DFT results

We ran vdW-DF-C09 on Zr3S2Se4 (R3) and found that its direction-averaged hole mass mh (harmonic mean) is 0.601 m_e.

We ran vdW-DF2 on CsNCO (#160) (remark: doubtful) and found that its direction-averaged hole mass mh (harmonic mean) is 2.996 m_e.

We ran TASK on Zr2TiS2Se4 (#156) and found that its direction-averaged hole mass mh (harmonic mean) is 0.308 m_e.

When LiBS2 (#122) is calculated with vdW-DF2, the direction-averaged hole mass mh (harmonic mean) is 0.534 m_e, the Voigt–Reuss–Hill shear modulus is 40.83 GPa, the Young's modulus (Voigt–Reuss–Hill average) is 102.2 GPa, the c11 is 124.4 GPa and the c12 is 28.12 GPa.

When CuAuC8N6 (#8) is calculated with mBEEF (remark: doubtful), the direction-averaged hole mass mh (harmonic mean) is 2.952 m_e.

When BaAgSi2P3 (#11) is calculated with TASK, the direction-averaged hole mass mh (harmonic mean) is 0.509 m_e.

We ran TM on NaBaAgPbSe4 (#82) and found that its direction-averaged hole mass mh (harmonic mean) is 1.282 m_e.

We ran r²SCAN on PbCdSnSe3 (P3m1) and found that its direction-averaged hole mass mh (harmonic mean) is 0.366 m_e.

When Ca2TiPtO6 (#87) is calculated with r²SCAN (remark: doubtful), the direction-averaged hole mass mh (harmonic mean) is 1.917 m_e.

We ran TASK on Sr3SeTe2 (#164) and found that its direction-averaged hole mass mh (harmonic mean) is 0.505 m_e.

We ran r²SCAN on AgCdGaSe3 (#8) (remark: doubtful: the gap is so narrow that the bands may be inverted) and found that its direction-averaged hole mass mh (harmonic mean) is 0.812 m_e.

We ran GGA-PBEsol on RbAg2Cl3 (#71) and found that its direction-averaged hole mass mh (harmonic mean) is 0.955 m_e, its Voigt–Reuss–Hill shear modulus is 7.73 GPa, its Young's modulus (Voigt–Reuss–Hill average) is 21.22 GPa, its polycrystalline Poisson's ratio ν (Hill average) is 0.373 and its speed of sound (longitudinal, polycrystalline) is 2.953 km/s.

We ran GGA-PBEsol on Cs2ThPbS4 (#10) (remark: doubtful) and found that its direction-averaged hole mass mh (harmonic mean) is 0.532 m_e.

When RbMg4SbBi2 (#123) is calculated with GGA-PBEsol, the direction-averaged hole mass mh (harmonic mean) is 0.413 m_e, the Voigt–Reuss–Hill shear modulus is 12.50 GPa, the Young's modulus (Voigt–Reuss–Hill average) is 31.76 GPa, the c11 is 58.81 GPa and the c12 is 9.50 GPa.

When Rb2PbCd2Se4 (C2/m) is calculated with WC, the direction-averaged hole mass mh (harmonic mean) is 0.937 m_e.

We ran r²SCAN on Li2CdSnTe2Se2 (#42) (remark: doubtful) and found that its direction-averaged hole mass mh (harmonic mean) is 0.432 m_e.

When RbLi2ScSb2 (#164) is calculated with GGA-PBEsol, the direction-averaged hole mass mh (harmonic mean) is 0.320 m_e, the Voigt–Reuss–Hill shear modulus is 20.02 GPa, the Young's modulus (Voigt–Reuss–Hill average) is 48.89 GPa, the c11 is 74.01 GPa and the c12 is 19.57 GPa.

When Sr4SeSBr4 (#12) is calculated with vdW-DF3-opt2, the direction-averaged hole mass mh (harmonic mean) is 0.919 m_e.

We ran r²SCAN on Sn2Mn2S3Te (Pm) and found that its direction-averaged hole mass mh (harmonic mean) is 0.540 m_e and its largest on-site spin moment is 4.225 μB.

When BaHOI (#186) is calculated with optB88-vdW, the direction-averaged hole mass mh (harmonic mean) is 1.110 m_e.

When Ca2WS5 (#5) is calculated with TASK, the direction-averaged hole mass mh (harmonic mean) is 1.344 m_e.

We ran r²SCAN on AcInS2 (P21/m) and found that its direction-averaged hole mass mh (harmonic mean) is 0.858 m_e.

When NaHgPS4 (#82) is calculated with GGA-PBEsol, the direction-averaged hole mass mh (harmonic mean) is 1.468 m_e.

When ordered Sn0.5Ge0.5S2 (#82) is calculated with mBJ (remark: doubtful), the direction-averaged hole mass mh (harmonic mean) is 2.005 m_e.